Pt3Al [Pm-3m, #221], +1.6% biaxial strain in the (110) plane / PBEsol / V/N 14.8 Å3/atom
Na2ScO6Br [R-3] / MACE-MPA-0 (machine-learned potential) / isotropic shear modulus μ (Hill approximation) 49.39 GPa / E_Hill 128.2 GPa / elastic tensor component C11 196.4 GPa / elastic tensor component C12 75.97 GPa / elastic tensor component C13 65.98 GPa / elastic tensor component C33 152.8 GPa
MgTaCu2 [P4/mmm, #123] / PBEsol / bulk elastic modulus 120 GPa
NaC2S2 [C2/m, #12] / GW (G0W0 from PBEsol) / calculated band gap 2.38 eV
VPb2Br6 [C2/m, #12] / rVV10 (remark: doubtful) / me* 0.82 m0
Al2NP [R3m, #160], -4.5% biaxial strain in the (0001) plane / N12 / E(ε) − E(0) 36.01 meV per atom / half-trace of the in-plane stress tensor (compression negative) -7.652 GPa
antifluorite Mg2C / PBEsol (remark: without LO-TO splitting) / ω_max(Γ) 404 cm-1
CdHgZnS3 [Imm2, #44] / PBEsol / lowest q = 0 optical phonon frequency ν_opt (minus sign if imaginary) 32.12 cm-1
SrS3 [Aea2, #41] / r2SCAN / lowest q = 0 optical phonon frequency ν_opt (minus sign if imaginary) 32.10 cm-1
Cd5OSe4 [I-4m2, #119] / r2SCAN / V/N 25.6 Å3/atom
In2ZrF6 [C2/m, #12], +2% uniaxial strain along [100] / r2SCAN+SOC / E(ε) − E(0) 0.861 meV per atom / stress along the uniaxial loading direction (positive for tension) 0.700 GPa
VO2(R), +2% uniaxial strain along [110] / PET-OMat-S (machine-learned potential) (remark: without LO-TO splitting) / ω_max(Γ) 756 cm-1 [experimental value: unstrained VO2 (low-temperature phase, P21/c): highest zone-centre phonon 710 cm⁻¹ (infrared-active, E perpendicular to a_m, infrared spectroscopy)]
GdVO4 [P4/nbm], -3% uniaxial strain along [110] / MGGAC / maximum local spin moment 6.788 μ_B
MgBe3Se4 [P-43m] / PBEsol / ΔHf -0.83 eV per atom
ceria (CeO2), +1.5% shear strain between [001] and [110] / PBEsol+D4 / static εr 27.8 [experimental value: unstrained CeO2 (cubic, Fm-3m): static permittivity 26]
Sn3Ge3Se2Te4 [Cm], at 3 GPa / rVV10 / V/N 28.0 Å3/atom